Crystal & Space group & Method & Result \\
\hline
CK₂O₇PTm & P2₁/m & r2SCAN meta-GGA & mean electron mass 0.60 electron masses \\
InTi₂Zr & P4/mmm & r2SCAN meta-GGA & quadrupole coupling size (Ti) 14.8 MHz; highest NQR line (Ti) 3.14 MHz; field gradient Vzz (In) 2.47 ×10²¹ V/m²; field gradient's asymmetry (In) 0.00; quadrupole coupling size (In) 46.2 MHz; highest NQR line (In) 7.70 MHz \\
Y3MgCu3 & Cmcm & r2SCAN meta-GGA & reflectance (450 nm) 46 %; reflectance (550 nm) 66 %; reflectance (633 nm) 71 %; reflectance (650 nm) 72 % \\
Cl₆CsTl₃ & P2₁/c & r2SCAN+rVV10 & electrons per atom (filled shells, Cs 5p) 6.0; band centre from the valence band top (filled shells, Cs 5p) -6.75 eV; electrons per atom (filled shells, Tl 6s) 1.6; band centre from the valence band top (filled shells, Tl 6s) -3.48 eV; electrons per atom (filled shells, Tl 6p) 0.9; electrons per atom (filled shells, Cl 3p) 5.5 \\